Computed values

We ran r2SCAN meta-GGA on V3Ni20P6 (space group Fm-3m) (remark: the magnetic order is undecided) and found that its maximum magnetic moment on an individual atom is 1.97 μB, its spontaneous magnetization is 0.10 T, its modulus of the electron spin polarization P(EF) is 53 % and its E(lowest non-FM order) − E(FM) is -30 meV per magnetic atom.